Computed values

Crystal, Symmetry, System, Theory, "Optical gap (first bright exciton, based on the HSE06 fundamental gap) [eV]"
La3GaO6, "Cmc21, orthorhombic", gap: HSE06, "the Bethe-Salpeter equation (on r²SCAN's bands, from HSE06's gap)", 5.06
Rb2(N3)Br, P4/mbm, gap: HSE06, "the Bethe-Salpeter equation (on r²SCAN's bands, from HSE06's gap)", 4.70
PbHf24Si7O64, P-42m, gap: HSE06, "the Bethe-Salpeter equation (on r²SCAN's bands, from HSE06's gap)", 4.33